Simulation summary

r2SCAN ΔSCF on r2SCAN+rVV10 geometries predicts that an O atom (in C5MoO5; bonded to C; one of 2 alike) of the adsorbed product of the step Mo(CO)6 → Mo(CO)5* + CO* on clean Ta(110) (coverage 0.81 per nm²) (remark: not checked against measurements; the product may have lower forms; a charge-transfer final state, so the main line may lie higher) has a core-level shift (CLS) of O 1s, after addition of the surface's pre-adsorption work function, with respect to O bound to C in the free hexacarbonylmolybdenum(0) molecule of -2.57 eV and a final-state (screening) part of the O 1s shift (relative to O bonded to C in gaseous hexacarbonylmolybdenum, after adding the adsorbate-free surface's work function) of -2.22 eV.